[PBE0-D3(BJ)//ωB97X-D3(BJ)] gaseous Co(EtCp)2: energy of the quartet relative to the doublet = 17.1 kJ/mol